Task: estimate the rev-vdW-DF2//r2SCAN+rVV10 result for the removal of one surface atom as CuCl(g) on Cl-covered Cu(100) at a coverage of 15.8 Cl atoms/nm², starting from the clean surface (lateral cell area of 1.01 nm²) (remark: not checked against measurements; a rebuilt layer, which a real surface needn't reach; an upper bound).
Answer: lowest removal energy found among the sites, with any ligands supplied by the surface 2.20 eV

Q: What does r2SCAN ΔSCF on r2SCAN+rVV10 geometries give for a C atom (in C7H11Ru; bonded to 2 H, C and Ru; one of 2 alike) of the adsorbed product of the step O-H* + Ru(EtCp)(dmpd) → O-Ru(dmpd)* + EtCpH (dmpd = 2,4-dimethylpentadienyl) on α-cristobalite SiO2(101) with 4.9 single silanols per nm² (coverage 0.61 per nm²) (remark: its lab check passed, but had no case like this; the product may have lower forms)?
A: The carbon 1s ionisation energy referred to the adsorbate-free surface's vacuum level after calibration against a single measured line is 289.68 eV.